DFT results

At the r2SCANh level, HgCd15Ge16N32 in P1 shows a net spin moment of 0.0 μB per atom.

According to DFT (r2SCAN), Ti2Si3S in #63 has a net spin moment of 0.0 μB per atom.

At the DFT (r2SCAN) level, Ta5Si8 (tantalum silicide) in #127 shows a net spin moment of 0.0 μB per atom.

According to DFT-PBEsol, ErRh2Si3 (erbium rhodium silicide) in #191 (remark: 4f moments left out) has a net spin moment of 0.0 μB per atom.

At the DFT (r2SCAN) level, Mo3Zn in Pm-3n shows a net spin moment of 0.0 μB per atom.

According to DFT (r2SCAN), RbSc4S6 (rubidium scandium sulfide) in #10 has a net spin moment of 0.0 μB per atom.

According to DFT (r2SCAN), V21C20H in #12 has a net spin moment of 0.0 μB per atom.

At the hybrid DFT (HSE06) level, CsNd2CuSe4 (cesium neodymium copper selenide) in #12 (remark: 4f moments left out) shows a net spin moment of 0.0 μB per atom.

At the DFT (r2SCAN) level, the Tb-Mg-Zr compound Tb6Mg22Zr in #160 (remark: 4f moments left out) shows a net spin moment of 0.1 μB per atom.

According to r2SCAN+rVV10, CsLiTe (cesium lithium telluride) in #129 has a net spin moment of 0.0 μB per atom.

According to DFT (r2SCAN), Mn3NiSb3 (manganese nickel antimonide) in #62 has a net spin moment of 1.6 μB per atom.

According to DFT (r2SCAN), Ni2Rh3Si3 (nickel rhodium silicide) in #55 has a net spin moment of 0.0 μB per atom.

According to DFT (r2SCAN), NbTiCN in #123 has a net spin moment of 0.0 μB per atom.

At the r2SCAN+rVV10 level, MoTi2Te2S4 in #166 shows a net spin moment of 0.0 μB per atom.

At the DFT (r2SCAN) level, CaPd3Be2 in P6/mmm shows a net spin moment of 0.0 μB per atom.

At the hybrid DFT (HSE06) level, SrAlSnN3 (strontium aluminum tin nitride) in #26 shows a net spin moment of 0.0 μB per atom.

According to DFT (r2SCAN), Cd2GaTaN4 (cadmium gallium tantalum nitride) in #82 has a net spin moment of 0.0 μB per atom.

According to DFT (r2SCAN), YCuMg3S5 (yttrium copper magnesium sulfide) in #156 has a net spin moment of 0.0 μB per atom.

According to r2SCAN+rVV10, the Y-Pt-Bi compound Y3Pt5Bi5 in #160 has a net spin moment of 0.0 μB per atom.

According to r2SCAN+rVV10, In3AsSe2 in #156 has a net spin moment of 0.0 μB per atom.

At the hybrid DFT (HSE06) level, RhCu2GeSe4 in #121 shows a net spin moment of 0.0 μB per atom.

According to r2SCAN+rVV10, SrAg2Au4 in I4/mmm has a net spin moment of 0.0 μB per atom.

At the r2SCAN+U level, Al3UMo4O20 in P-1 (remark: the magnetic order is undecided) shows a net spin moment of 0.0 μB per atom.

According to DFT (r2SCAN), TaNb2Ge6 (tantalum niobium germanide) in #21 has a net spin moment of 0.0 μB per atom.

According to DFT (r2SCAN), the Ta-Pd compound TaPd2 in #71 has a net spin moment of 0.0 μB per atom.

At the r2SCAN+rVV10 level, AlSbSi2As8Te6 in #146 shows a net spin moment of 0.0 μB per atom.

At the DFT (r2SCAN) level, the Mg-Hf-Ti-Ru compound MgHfTiRu3 in #156 shows a net spin moment of 0.0 μB per atom.

At the r2SCAN+rVV10 level, Ba3O14 in #12 shows a net spin moment of 0.5 μB per atom.

According to DFT (r2SCAN), Cr5Se8 in C2/m has a net spin moment of 1.1 μB per atom.

According to optB86b-vdW, Sr3BeIn8I32 (strontium beryllium indium iodide) in #1 has a net spin moment of 0.0 μB per atom.

At the B3LYP level, SrCu2O2 (strontium copper oxide) in #141 shows a net spin moment of 0.0 μB per atom.

At the r2SCAN+rVV10 level, V2SiS4 in #62 shows a net spin moment of 0.0 μB per atom.